| formula | system | method | d_Zr–O (newly formed bond, final state) [Å] |
|---|---|---|---|
| α-cristobalite SiO₂(101) with a single-silanol density of 4.9 nm⁻² | reaction O-ZrCl(OH)2* + H2O → O-Zr(OH)3* + HCl (co-reactant's ligand exchange; following O-H* + ZrCl4 → O-ZrCl3* + HCl and then O-ZrCl3* + H2O → O-ZrCl2(OH)* + HCl and then O-ZrCl2(OH)* + H2O → O-ZrCl(OH)2* + HCl; the grafted Zr is bonded to one O and one OH of the surface), cell area 1.63 nm² | r2SCAN+rVV10 | 1.92 |